Computed values

B3LYP-D4/C-PCM run on the aqueous oxidation of the Si-Sb bond of Si(OH)3-SbH2 (a cluster model of antimony-doped silicon) by HO2⁻, 3 further explicit waters, etchant at 1 mol/L, multistep oxidation (remark: this method missed its lab check) finished: increase in Gibbs energy at 25 °C across the pair of points setting the barrier in ωB97M-V = 50.9 kJ/mol
B3LYP-D4/C-PCM run on two-HF pathway for Si–N cleavage of the silicon nitride model cluster Si(OH)3-NHSi(OH)3 in water, associative reaction path, 1 M etchant as a preformed complex, 3 added explicit waters (remark: this method missed its lab check; ωB97M-V's Si-N barriers are far below those from measured etch rates) finished: increase in Gibbs energy at 25 °C across the pair of points setting the barrier in ωB97M-V = 38.0 kJ/mol
B3LYP-D4/C-PCM run on aqueous cleavage of the Hf-O bond of Hf(OH)3-OZr(OH)3 (a cluster model of doped or mixed HfO2) by acid hydrolysis with H3O⁺, hydrolysis reaction, 3 additional explicit waters, etchant concentration 1 mol/L (remark: this method missed its lab check; a lower path may exist; the metal has fewer neighbors than in many solids, so may react far more easily than its film; the metal may hold too few waters; ωB97M-V's barriers on metals are below measured ones; forms with a further bridge, which can be much lower, were left out) finished: increase in Gibbs energy at 25 °C across the pair of points setting the barrier in ωB97M-V = 53.4 kJ/mol
B3LYP-D4/C-PCM run on aqueous cleavage of the Si-O bond of SiF-O at a corner of the prism Si6O9, on the edge between its two triangles, whose other corners bear H (a cluster model of SiO2) by acid hydrolysis with H3O⁺, 3 additional explicit water molecules, 1 M etchant, associative mechanism (remark: this method missed its lab check; a structure keeps a stray imaginary mode; probably too high, as the hydronium must stay beside the bond) finished: increase in Gibbs energy at 25 °C across the pair of points setting the barrier in ωB97M-V = 111.5 kJ/mol
B3LYP-D4/C-PCM run on the aqueous cleavage of the Ga-N bond of Ga(OH)F(H2O)-NHGa(OH)2(H2O) (a cluster model of GaN) by HCl, 3 further explicit waters, etchant at 1 mol/L, its parts already together, a path on which the metal first binds the new group (remark: this method missed its lab check; the metal has fewer neighbors than in many solids, so may react far more easily than its film; the metal may hold too few waters; ωB97M-V's barriers on metals are below measured ones; forms with a further bridge, which can be much lower, were left out) finished: increase in Gibbs energy at 25 °C across the pair of points setting the barrier in ωB97M-V = 63.0 kJ/mol
B3LYP-D4/C-PCM run on Ti–N bond scission by HCl(aq) in the Ti(OH)3-NH2 cluster model of an oxidized Ti nitride surface, with 3 extra waters treated explicitly, 1 mol L⁻¹ preassembled etchant, metal first coordinates the incoming group (remark: this method missed its lab check; the metal has fewer neighbors than in many solids, so may react far more easily than its film; the metal may hold too few waters; ωB97M-V's barriers on metals are below measured ones) finished: increase in Gibbs energy at 25 °C across the pair of points setting the barrier in ωB97M-V = 41.8 kJ/mol
B3LYP-D4/C-PCM run on the aqueous cleavage of the In-As bond of In(OH)2(H2O)-AsH2 (a cluster model of InAs) by acid hydrolysis with H3O⁺, 1 further explicit water, etchant at 1 mol/L, hydrolysis (remark: this method missed its lab check; the metal has fewer neighbors than in many solids, so may react far more easily than its film; the metal may hold too few waters; with so few waters the barrier may be far off; ωB97M-V's barriers on metals are below measured ones) finished: increase in Gibbs energy at 25 °C across the pair of points setting the barrier in ωB97M-V = 96.0 kJ/mol
B3LYP-D4/C-PCM run on aqueous cleavage of the Si-O bond of SiF-O at a corner of the prism Si6O9, on the edge between its two triangles, whose other corners bear H (a cluster model of SiO2) by HF2⁻, 3 additional explicit water molecules, 1 M etchant, associative mechanism (remark: this method missed its lab check) finished: increase in Gibbs energy at 25 °C across the pair of points setting the barrier in ωB97M-V = 33.0 kJ/mol